DFT results

zero-bias (short-circuit) FE-ZrO2(001) (Pca2_1) capacitor with two LaO-terminated LaNiO3(001) contacts, 8 cation planes thick, cubic perovskite LaNiO3 strained to fit the film, abrupt single-domain model, polarization counted from cubic fluorite | r²SCAN+rVV10 (remark: not checked against measurements) | bulk value of the average out-of-plane cation–anion polar shift: 0.29 Å
short-circuited RuAl(110)/wurtzite AlN(0001)/RuAl(110) capacitor, 8-cation-plane slab, RuAl in the CsCl structure epitaxially strained to the slab, atomically abrupt contacts, no domain walls | r²SCAN+rVV10 (remark: not checked against measurements) | bulk value of the average out-of-plane cation–anion polar shift: 0.59 Å
ferroelectric Pca2_1 Hf0.5Zr0.5O2(001) film sandwiched between Mo(111) electrodes under short-circuit conditions, 8-cation-layer monodomain ordered-alloy film, abrupt interfaces, body-centered cubic molybdenum strained to match, cubic fluorite as the polarization reference | r²SCAN+rVV10 (remark: not checked against measurements) | bulk value of the average out-of-plane cation–anion polar shift: 0.29 Å
wurtzite-type Al0.75Sc0.25N(0001) capacitor with N-terminated ZrN(111) electrodes at zero bias, t = 8 cation layers, cation-ordered alloy (minority species in zigzag chains), ZrN (B1) strained to lattice-match the film, monodomain state | r²SCAN+rVV10 (remark: not checked against measurements) | bulk value of the average out-of-plane cation–anion polar shift: 0.55 Å
wurtzite-type AlN(0001) capacitor with Ni-terminated NiSi2(001) electrodes at zero bias, 8 cation layers in the film, NiSi2 (CaF2 prototype) strained to the film's in-plane lattice, sharp-interface monodomain model | r²SCAN+rVV10 (remark: not checked against measurements) | bulk value of the average out-of-plane cation–anion polar shift: 0.59 Å
short-circuited Ti(0001)/wurtzite Ga0.67Sc0.33N(0001)/Ti(0001) capacitor, 8-cation-layer film, minority cations ordered in zigzag chains, hcp-Ti electrodes strained to the film lattice, monodomain | r²SCAN+rVV10 (remark: not checked against measurements) | bulk value of the average out-of-plane cation–anion polar shift: 0.58 Å
orthorhombic (Pca2_1) Hf0.5Zr0.5O2(001) ferroelectric capacitor with Hf-terminated HfN(111) electrodes at zero bias, thickness: 8 cation planes, alloy: ordered, electrodes: HfN (B1) strained to the film, model: abrupt single-domain, P reference: cubic fluorite | r²SCAN+rVV10 (remark: not checked against measurements; the film became distorted at an interface) | bulk value of the average out-of-plane cation–anion polar shift: 0.29 Å